DFT-PBE gives the Pt<sub>2</sub>Si<sub>3</sub> (0001) surface in P6<sub>3</sub>/mmc (6.0 Å thin film) a mean distance to the nearest neighbour of 2.423 Å, a distance between the film's outermost nuclei of 4.036 Å and a shortest distance between two atoms of 2.365 Å.
DFT-PBE gives the rutile MoO<sub>2</sub> (001) surface (6.4 Å thin film) a mean distance to the nearest neighbour of 1.872 Å, a distance between the film's outermost nuclei of 4.666 Å and a shortest distance between two atoms of 1.851 Å.
DFT-PBEsol gives a (001) film of CrO2 (about 7 Å thick, with Se for the outermost O) a mean distance to the nearest neighbour of 1.909 Å, a height between the outermost atoms of 8.046 Å and a distance from a replaced site to the nearest atom of the rest of the film of 2.165 Å.
DFT-PBE gives the L11 CoPt (11-20) surface (4.1 Å thin film) a mean distance to the nearest neighbour of 2.504 Å, a distance between the film's outermost nuclei of 2.651 Å and a shortest distance between two atoms of 2.284 Å.
r2SCAN+D3(BJ) gives an atomically thin sheet of stibnite Sb<sub>2</sub>S<sub>3</sub> (3-layer stack) a mean distance to the nearest neighbour of 2.500 Å, a height between the outermost atoms of 16.21 Å and a mean spacing of the layers of 5.748 Å.
rVV10 gives an atomically thin sheet of alpha-GeSe (1 layer thick) a mean distance to the nearest neighbour of 2.581 Å, a height between the outermost atoms of 2.598 Å, a lattice constant a of 4.005 Å and a lattice constant b of 4.370 Å.
DFT-PBEsol predicts that the (100) surface of Ce1 Cu2 Ge2 in I4/mmm (8.2 Å thick layer) has a mean distance to the nearest neighbour of 2.528 Å, a distance between the film's outermost nuclei of 6.479 Å and a shortest distance between two atoms of 2.370 Å.
DFT-PBEsol predicts that the InGaAsSb (11-20) surface in P3m1 (6.4 Å thin film) has a mean distance to the nearest neighbour of 2.563 Å, a distance between the film's outermost nuclei of 5.116 Å and a shortest distance between two atoms of 2.455 Å.
DFT-PBEsol gives the HfTi<sub>3</sub>N<sub>2</sub> (010) surface in Amm2 (13.9 Å thin film) a mean distance to the nearest neighbour of 2.070 Å, a distance between the film's outermost nuclei of 12.93 Å and a shortest distance between two atoms of 1.994 Å.
PBE+D3(BJ) predicts that an atomically thin sheet of PbSiCS in R3m (1 layer thick) has a mean distance to the nearest neighbour of 2.035 Å, a height between the outermost atoms of 3.969 Å and a lattice constant a of 3.571 Å.
DFT (r2SCAN) gives the (10-10) surface of ZrVN2 in R-3m (4.5 Å film) a mean distance to the nearest neighbour of 1.977 Å, a distance between the film's outermost nuclei of 3.646 Å and a shortest distance between two atoms of 1.845 Å.
DFT-PBE gives the (11-20) surface of LiYGa4 in P-6m2 (6.5 Å film) a mean distance to the nearest neighbour of 2.752 Å, a distance between the film's outermost nuclei of 4.746 Å and a shortest distance between two atoms of 2.647 Å.
DFT-PBE gives a (110) film of KCl (about 9 Å thick, with Rb for the outermost K) a mean distance to the nearest neighbour of 3.154 Å, a height between the outermost atoms of 6.811 Å and a distance from a replaced site to the nearest atom of the rest of the film of 3.176 Å.
DFT-PBE predicts that the Ga<sub>5</sub>AsSb<sub>4</sub> (100) surface in Imm2 (4.3 Å thin film) has a mean distance to the nearest neighbour of 2.568 Å, a distance between the film's outermost nuclei of 2.966 Å and a shortest distance between two atoms of 2.446 Å.
DFT-PBE predicts that the tetragonal LaC<sub>2</sub> (110) surface (16.8 Å thin film) has a mean distance to the nearest neighbour of 1.744 Å, a distance between the film's outermost nuclei of 14.02 Å and a shortest distance between two atoms of 1.288 Å.
DFT-PBE predicts that the (11-20) surface of B2NP in R3m (7.3 Å film) has a mean distance to the nearest neighbour of 1.636 Å, a distance between the film's outermost nuclei of 6.639 Å and a shortest distance between two atoms of 1.480 Å.
DFT-PBE predicts that the (100) surface of Ag1 As2 Cu1 S2 in Pmn2$_{1}$ (5.8 Å thick layer) has a mean distance to the nearest neighbour of 2.265 Å, a distance between the film's outermost nuclei of 4.342 Å and a shortest distance between two atoms of 2.176 Å.
DFT-PBEsol predicts that the (100) surface of Sc4AlN5 in C2/m (9.0 Å film) has a mean distance to the nearest neighbour of 2.035 Å, a distance between the film's outermost nuclei of 7.682 Å and a shortest distance between two atoms of 1.874 Å.
DFT (LDA) gives the HfTiN<sub>2</sub> (010) surface in C2/m (4.6 Å thin film) a mean distance to the nearest neighbour of 2.087 Å, a distance between the film's outermost nuclei of 2.996 Å and a shortest distance between two atoms of 2.037 Å.
DFT-PBEsol gives the PbSnS<sub>2</sub> (100) surface in C2/m (14.4 Å thin film) a mean distance to the nearest neighbour of 2.760 Å, a distance between the film's outermost nuclei of 12.22 Å and a shortest distance between two atoms of 2.632 Å.
DFT-PBE gives the MgCd<sub>2</sub>Se<sub>3</sub> (10-10) surface in P6<sub>3</sub>mc (3.8 Å thin film) a mean distance to the nearest neighbour of 2.567 Å, a distance between the film's outermost nuclei of 2.035 Å and a shortest distance between two atoms of 2.527 Å.
DFT (r2SCAN) predicts that the wurtzite CdTe (10-10) surface in P6<sub>3</sub>mc (7.9 Å thin film) has a mean distance to the nearest neighbour of 2.769 Å, a distance between the film's outermost nuclei of 5.918 Å and a shortest distance between two atoms of 2.725 Å.
DFT-PBE gives the (100) surface of LaSbTe in P4/nmm (8.8 Å film) a mean distance to the nearest neighbour of 3.073 Å, a distance between the film's outermost nuclei of 7.349 Å and a shortest distance between two atoms of 2.962 Å.
DFT-PBE predicts that the PdNiSi<sub>2</sub> (010) surface in P2<sub>1</sub>/m (6.8 Å thin film) has a mean distance to the nearest neighbour of 2.291 Å, a distance between the film's outermost nuclei of 4.971 Å and a shortest distance between two atoms of 2.215 Å.
DFT-PBEsol predicts that the HfZrC<sub>2</sub> (10-10) surface in R-3m (4.7 Å thin film) has a mean distance to the nearest neighbour of 2.149 Å, a distance between the film's outermost nuclei of 3.507 Å and a shortest distance between two atoms of 2.127 Å.
DFT-PBE gives the SnSiO<sub>4</sub> (110) surface in I4<sub>1</sub>/amd (4.6 Å thin film) a mean distance to the nearest neighbour of 1.750 Å, a distance between the film's outermost nuclei of 4.343 Å and a shortest distance between two atoms of 1.686 Å.
DFT-PBEsol gives the (10-10) surface of TaMoN2 in P-3m1 (7.5 Å film) a mean distance to the nearest neighbour of 2.122 Å, a distance between the film's outermost nuclei of 6.226 Å and a shortest distance between two atoms of 2.089 Å.
DFT-PBEsol predicts that the (100) surface of BaCdPF in P4/nmm (6.4 Å film) has a mean distance to the nearest neighbour of 2.544 Å, a distance between the film's outermost nuclei of 4.583 Å and a shortest distance between two atoms of 2.468 Å.
DFT-PBEsol predicts that the InGaNSb (11-20) surface in P3m1 (3.9 Å thin film) has a mean distance to the nearest neighbour of 2.083 Å, a distance between the film's outermost nuclei of 3.262 Å and a shortest distance between two atoms of 1.833 Å.
DFT-PBE predicts that the Mg<sub>5</sub>S<sub>3</sub>Se<sub>2</sub> (11-20) surface in R3m (8.2 Å thin film) has a mean distance to the nearest neighbour of 2.433 Å, a distance between the film's outermost nuclei of 6.712 Å and a shortest distance between two atoms of 2.373 Å.
DFT (r2SCAN) predicts that the GaAs (0001) surface in R-3m (13.3 Å thin film) has a mean distance to the nearest neighbour of 2.448 Å and a distance between the film's outermost nuclei of 11.05 Å.
DFT-PBE predicts that the In<sub>2</sub>GaAl<sub>2</sub>As<sub>5</sub> (010) surface in Cm (8.4 Å thin film) has a mean distance to the nearest neighbour of 2.507 Å, a distance between the film's outermost nuclei of 7.041 Å and a shortest distance between two atoms of 2.451 Å.